{"formula": "gaseous CF3NF2", "case": "name: pentafluoromethylamine", "xc": "ωB97X-D3(BJ)", "bond length r(C-F) [Å]": 1.323, "distance between C and N [Å]": 1.491, "bond length r(N-F) [Å]": 1.376}
{"formula": "gaseous 1,3,5-C6H3F3", "case": "name: 1,3,5-trifluorobenzene", "xc": "ωB97X-D3(BJ)", "bond length r(C-F) [Å]": 1.342, "C–C bond distance [Å]": 1.384, "bond length r(C-H) [Å]": 1.082}
{"formula": "gaseous C2F6", "case": "name: hexafluoroethane", "xc": "ωB97X-D3(BJ)", "bond length r(C-F) [Å]": 1.331, "separation between the carbon atoms [Å]": 1.553}
{"formula": "gaseous CF3OCF3", "case": "name: bis(trifluoromethyl) ether", "xc": "ωB97X-D3(BJ)", "bond length r(C-F) [Å]": 1.323, "bond length r(C-O) [Å]": 1.377}